Formula & Space group & Case & Theory & Result \\
\hline
CuTi₂O₂(PO₄)₂ & P2₁/c & - & r2SCAN+U & E_form -2.6 eV/atom \\
CaCu₄P₂ & P4₂/mnm & - & r²SCAN & λ⟨ω²⟩ (r2SCAN, with any SOC correction) 81 meV²; logarithmic average phonon frequency ω_log 19.9 meV \\
Cu₂ZnSiTeS₃ & Cm & temperature: 300 & HSE & κL along the highest-κL direction (BTE, HSE06, 300 K) 5.32 W/(m K); κL,avg (300 K, isotopically pure, BTE, HSE06) 4.77 W/(m K); relative weight of the four-phonon channel in the scattering of phonons that carry heat, from HSE06-based Boltzmann transport at room temperature 12.4 %; mean free path above which phonons carry half of the heat at room temperature (Boltzmann transport, HSE06) 116.6 nm; lattice contribution to the a-axis thermal conductivity at room temperature (HSE06 + BTE) 5.31 W/(m K); lattice thermal conductivity κb at room temperature from HSE06 BTE calculations 4.27 W/(m K) \\
K₂SrTi₁₀O₂₂ & Cm & - & r2SCANh & net magnetic moment μ 0.0 Bohr magnetons per atom \\